DFT results

* AlCl3 adsorbed on α-quartz SiO2(10-10) with 7.6 vicinal silanols per nm², coverage 0.76 per nm², intact: RPA@PBEsol//r²SCAN+rVV10 (remark: not checked against measurements; counts from the monomer, though the vapour can be largely dimers) adsorption energy (negative if bound) -1.55 eV
* SiCl(CH3)3 adsorbate on Mo(110): r²SCAN+rVV10//rev-vdW-DF2 (remark: the same calculation in rev-vdW-DF2 missed its lab check) adsorption energy (negative if bound) -0.79 eV, formation energy (against CH4(g), SiH4(g), HCl(g) and H2(g)) -1.13 eV
* TiI4(ads) on a-Al2O3, OH site density 7.2 /nm², molecularly adsorbed at 0.90 per nm²: rev-vdW-DF2//r²SCAN+rVV10 (remark: not checked against measurements; partly dissociated, with a bond stretched by over 18%; one small patch, and a learned potential made the glass; the surface is metastable, as it has a lower form; a bond of the surface opens) adsorption energy (negative if bound) -1.31 eV
* clean p(2×2) Si(100) with tilted (buckled) surface dimers and adsorbed PH3, molecularly adsorbed at 0.85 per nm²: ωB97M-V//r²SCAN+rVV10 (remark: the same calculation in r2SCAN+rVV10 missed its lab check) adsorption energy (negative if bound) -1.26 eV
* adsorbed CH3 on N/Ti-terminated TiN(100): rev-vdW-DF2 (remark: this method missed its lab check) adsorption energy (negative if bound) -1.82 eV, formation energy (against CH4(g) and H2(g)) 0.64 eV
* TiF4 adsorbed on hydroxylated monoclinic HfO2(-111), with 2.3 terminal OH and 2.3 bridging OH per nm², coverage 0.76 per nm², intact: rev-vdW-DF2//r²SCAN+rVV10 (remark: not checked against measurements; distant slab atoms move, so it may depend on the cell's size) adsorption energy (negative if bound) -2.35 eV
* Zr(NEtMe)4 adsorbed on Ru(0001), with a full layer of H in fcc hollows, molecularly adsorbed at 0.63 per nm²: rev-vdW-DF2 (remark: not checked against measurements) adsorption energy (negative if bound) -1.00 eV